Calculated properties

[DFT-HSE06] β-Si3N4, pair made of a Si-on-N antisite defect and interstitial O (Si_N–O_i), charge 0, spin 1/2, on the N site with 3 Si at a mean 1.74 Å, about C1 symmetry, nucleus: N with 3 Si at 1.69 to 1.75 Å, 2.9 Å from the atom with the most spin (remark: this charge is never the stable one): principal component of A(¹⁴N) with the smallest absolute value = 7.60 MHz, intermediate-magnitude principal value of the ¹⁴N hyperfine tensor = 7.75 MHz, ¹⁴N HFC tensor principal value of greatest magnitude = 14.0 MHz, core-polarization contribution to the ¹⁴N isotropic hyperfine coupling constant = -1.81 MHz